DFT results

Task: estimate the HSE06 on r2SCAN geometries result for a Ga atom (bonded to 4 O; 2.94 Å from the defect) at interstitial H (charge -1; as H on metal; nearest metals Zn at 1.6 Å, In at 2.0 Å, Ga at 2.9 Å, Ga at 3.1 Å and In at 3.3 Å) in amorphous InGaZnO4 of low density (5.24 g/cm³) (remark: such values missed their lab check; a learned potential made the glass; usually not the lowest form at this charge).
Answer: ⁷¹Ga QCC (C_Q) -26.3 MHz